Computed values

compound & space group & theory & absolute RPA energy difference from the rock-salt form [meV per atom] \\
\hline
MgTe & P4/nmm & derived from the RPA on a second structure type (on r2SCAN's orbitals) & 59 \\